Crystal & System & Functional & Remark & Result \\
\hline
COOH adsorbed on (111)-oriented rhodium after prior adsorption of 1.3 C₅H₅ groups per nm² & 1.57 nm² surface supercell & optB88-vdW//rev-vdW-DF2 & the same calculation in rev-vdW-DF2 missed its lab check on clean surfaces & formation energy taking H$_{2}$O(g), CH$_{4}$(g) and H$_{2}$(g) as reference states 1.00 eV \\
cyclic adsorbate cyclo[C(CH$_{3}$)CH$_{2}$CH$_{2}$CH$_{2}$CH$_{2}$] on an Ir(100) slab & - & rev-vdW-DF2 & this method missed its lab check & formation energy (reference species: CH$_{4}$(g), H$_{2}$(g)) 3.55 eV \\
RuO(cymene) adsorbed on Ru(10-11) & cymene: p-cymene & optB88-vdW//rev-vdW-DF2 & the same calculation in rev-vdW-DF2 missed its lab check; an adsorbate's ring lies on the surface, and has nearly left its metal & E$_{form}$ using solid Ru and CH$_{4}$, H$_{2}$O and H$_{2}$ gases as references 6.39 eV \\
oxygen interstitial (O_i) in amorphous Ga-Zn oxide with Ga:Zn = 2:1 & at a site where it rests at charge 0 as a peroxide ion, with O bonded to Ga at 1.90 Å, and O bonded to Zn at 2.05 Å, Zn at 2.08 Å, Ga at 2.19 Å, Fermi level at the conduction band minimum, against ½O2 & DFT-HSE06 & a learned potential made the glass; not checked against measurements, and a related check on crystals missed; one site in one model; includes a lasting rearrangement of the glass & defect formation energy, q = -2 -1.71 eV \\
cyclic fragment cyclo[CCCH$_{2}$CCHCHCHCH] adsorbed at the Al/Cu-terminated (101) facet of θ-CuAl$_{2}$ & - & r2SCAN+rVV10//rev-vdW-DF2 & the same calculation in rev-vdW-DF2 missed its lab check & formation energy (reference species: CH$_{4}$(g), H$_{2}$(g)) 11.51 eV \\
NiCl adsorbate on the NiAl(110) slab with mixed Al–Ni termination and a pre-existing H adlayer of 12.8 atoms/nm² & 0.94 nm² surface supercell & rev-vdW-DF2 & this method missed its lab check on clean surfaces & formation energy relative to Ni(s), HCl(g) and H$_{2}$(g) -0.68 eV; E$_{ads}$ − E$_{ads}$(clean surface), positive if weaker -0.20 eV \\
near-interfacial oxygen vacancy in the Al$_{2}$SiO$_{5}$/GaN(0001) system & 3.7 Å into the amorphous Al2SiO5 from interface 2, the N face, (000-1), of GaN against Al2SiO5, at a site bonded to 1 Al + 1 Si, Fermi level at the VBM of GaN, against O2 molecules & DFT-HSE06 & one site in one model; includes a wider rearrangement of the stack; not converged with the cell's size; a lower structure may be missing; not checked against measurements & formation energy (q = +2) -1.40 eV \\
CH$_{2}$C(O)CHC(CH$_{2}$)O adsorbed on the Al/Ru-terminated RuAl(110) surface & - & rev-vdW-DF2 & this method missed its lab check & formation energy taking CH$_{4}$(g), H$_{2}$O(g) and H$_{2}$(g) as reference states 4.33 eV \\